Simulation summary

[scalar-relativistic CCSD(T)] isolated Si⁰–Pt⁰ atom pair, lowest-energy electronic solution found, vs. two non-interacting atoms (remark: not checked against measurements; lacks spin-orbit coupling, which matters here): interaction energy (1.5 Å apart) = 5.849 eV, interaction energy (1.6 Å apart) = 0.919 eV, interaction energy (1.8 Å apart) = -3.991 eV, interaction energy (2 Å apart) = -5.413 eV
[vdW-DF2] F atom adsorbed on bare TiN(100), θ = 0.86 nm⁻² (remark: the same calculation in r2SCAN+rVV10 missed its lab check): adsorption energy (negative if bound) = -5.49 eV, adsorption energy (against half a free F2 molecule) = -4.57 eV
[r2SCAN+rVV10] hydroxylated (0001) slab of wurtzite ZnO (bridging OH: 5.6 nm⁻²), surface O atom (bonded to Zn, and to Si of the adsorbate; 0.1 Å above the adsorbate-free surface's top heavy atom) beside the adsorbed product of the step O-H* + SiMe3(NMe2) → O-SiMe3* + HNMe2, θ = 0.92 nm⁻² (remark: the slab has an unscreened polarization field; the product may have lower forms): bond length O-Zn = 2.09 Å, bond length O-Si (to the adsorbate) = 1.63 Å
[r2SCAN+rVV10 with PBEsol's Born charges and ε∞] superlattice of alternating rutile TiO2 and HfO2 layers in the (001) orientation, alternating 5 and 1 cation planes, relaxed to zero stress, space group C2/m, ideal rutile axes with a ≤ b, single-domain response at constant strain and 0 K (remark: this method missed its lab check; the rutile cell can't hold a distortion that may lower it; a very soft mode makes the permittivity uncertain normal to the layers; undoped rutile TiO2 comes out much too soft): mean static permittivity = 420, static permittivity normal to the layers = 500, static permittivity along a = 378, static permittivity along b = 378, static permittivity along c = 500
[r2SCAN+rVV10] O/Pt(111) with 22.5 O atoms nm⁻² adsorbed on the originally clean surface, 0.80 nm² supercell (remark: a rebuilt layer, which a real surface needn't reach; r2SCAN+rVV10's magnetism here may be an artefact): mean Bader charge before the modification (surface Pt bonded to 1 O of the added atoms) = 0.00 e, mean Bader charge after the modification (surface Pt bonded to 1 O of the added atoms) = 0.24 e, mean length of the intact back bonds to Pt before the modification (surface Pt bonded to 1 O of the added atoms) = 2.775 Å, mean length of the intact back bonds to Pt after the modification (surface Pt bonded to 1 O of the added atoms) = 2.767 Å
[ωB97M-V/C-PCM//B3LYP-D4] aqueous cleavage of the Si-N bond of Si(NH2)3-N(SiH3)2 (a cluster model of silicon nitride) by acetic acid, extra explicit waters: 3, etchant: 1 M, mechanism: associative (remark: this method missed its lab check; the change with temperature is unreliable; probably overstates the barrier, as another protonated group would leave first; ωB97M-V's Si-N barriers are far below those from measured etch rates): log10 of the Eyring rate per bond in s⁻¹ (80 °C, 1 mol/L of etchant) = -1.7
[ωB97M-V//ωB97X-D3(BJ)] gaseous SiH3I, name: iodosilane: I 5p share of the orbital emptied by vertical ionization = 93 %, H 1s share of the orbital emptied by vertical ionization = 7 %, root-mean-square radius of the orbital emptied by vertical ionization = 1.6 Å
[LAK ΔSCF on r2SCAN geometries] amorphous phase of In-Ga-Zn-O with 1:3:2 cation stoichiometry, Ga atom (neighbours O at 1.83, 1.86, 1.87 and 1.89 Å; nearest metal Ga at 3.09 Å; 2.32 Å from the defect) at interstitial H (charge +1; as a hydroxyl; nearest metals Ga at 2.3 Å, Zn at 2.4 Å, Ga at 3.3 Å, Zn at 3.3 Å and Zn at 3.4 Å) (remark: not checked against measurements; a learned potential made the glass; without the cell's charged background, about 0.2 eV higher per unit of positive charge): core-level Ga 2p binding-energy shift (relative to its element's mean in the defect-free film) = 0.73 eV